{"compound": "a single Ru adatom on one layer of pseudomorphic Co on Cu(111)", "method": "RPBE", "remark": "not checked against measurements; the added element's arrangement is assumed", "hopping diffusion barrier in the easiest direction [eV]": 0.061}